First-principles data

WMo₂Pt (space group Ama2)
functional: PBEsol
average volume per atom: 15.3 Å³ per atom

Sr₂Au (space group Cmce), keeping the Ba₂Au lattice
functional: v2-sregTM
electronic DOS in a window of about ±0.2 eV centered on the Fermi energy: 0.800 states/eV per atom